{"formula": "BaAuSe2", "sg": "P4mm, no. 99", "xc": "r2SCAN+rVV10", "unsigned quadrupole coupling constant (QCC) of Au [MHz]": 246, "position of the highest-frequency peak in the gold NQR spectrum [MHz]": 123}
{"formula": "CaIrPt", "sg": "Imma, no. 74", "xc": "r2SCAN", "unsigned quadrupole coupling constant (QCC) of Ir [MHz]": 351, "position of the highest-frequency peak in the iridium NQR spectrum [MHz]": 176, "electric field gradient Vzz at Pt [×10²¹ V/m²]": -26.2, "asymmetry parameter η of the Pt EFG tensor": 0.13}
{"formula": "BaAu2InS4", "sg": "I222, no. 23", "xc": "r2SCAN+rVV10", "unsigned quadrupole coupling constant (QCC) of Au [MHz]": 378, "position of the highest-frequency peak in the gold NQR spectrum [MHz]": 190}
{"formula": "Ca2Pd4AuGa3", "sg": "P-4m2, no. 115", "xc": "r2SCAN", "unsigned quadrupole coupling constant (QCC) of Au [MHz]": 38.1, "position of the highest-frequency peak in the gold NQR spectrum [MHz]": 19.0}
{"formula": "Ba6NiPd2Au", "sg": "R3, no. 146", "xc": "r2SCAN", "unsigned quadrupole coupling constant (QCC) of Au [MHz]": 73.0, "position of the highest-frequency peak in the gold NQR spectrum [MHz]": 36.5}
{"formula": "LaHfNbIr2", "sg": "I-4m2, no. 119", "xc": "r2SCAN", "unsigned quadrupole coupling constant (QCC) of Hf [MHz]": 2232, "position of the highest-frequency peak in the hafnium NQR spectrum [MHz]": 478}
{"formula": "MgHgTe2", "sg": "I-42d, no. 122", "xc": "r2SCAN+rVV10", "unsigned quadrupole coupling constant (QCC) of Hg [MHz]": 2.65, "position of the highest-frequency peak in the mercury NQR spectrum [MHz]": 1.33}
{"formula": "Ca2Au2Al3", "sg": "C2/m, no. 12", "xc": "r2SCAN", "unsigned quadrupole coupling constant (QCC) of Au [MHz]": 144, "position of the highest-frequency peak in the gold NQR spectrum [MHz]": 73.5}
{"formula": "Sr6NiIn2", "sg": "P21/c, no. 14", "xc": "r2SCAN", "unsigned quadrupole coupling constant (QCC) of In [MHz]": 151, "position of the highest-frequency peak in the indium NQR spectrum [MHz]": 23.3}
{"formula": "BaAu2As2", "sg": "C2/m, no. 12", "xc": "r2SCAN", "unsigned quadrupole coupling constant (QCC) of Au [MHz]": 104, "position of the highest-frequency peak in the gold NQR spectrum [MHz]": 53.2}
{"formula": "SrAuGe3", "sg": "I4mm", "xc": "r2SCAN", "unsigned quadrupole coupling constant (QCC) of Au [MHz]": 85.0, "position of the highest-frequency peak in the gold NQR spectrum [MHz]": 42.5}
{"formula": "Nb2Ir2Au", "sg": "P4/mbm", "xc": "r2SCAN", "unsigned quadrupole coupling constant (QCC) of Ir [MHz]": 31.2, "position of the highest-frequency peak in the iridium NQR spectrum [MHz]": 15.7, "electric field gradient Vzz at Au [×10²¹ V/m²]": 12.9, "asymmetry parameter η of the Au EFG tensor": 0.00, "unsigned quadrupole coupling constant (QCC) of Au [MHz]": 171, "position of the highest-frequency peak in the gold NQR spectrum [MHz]": 85.3}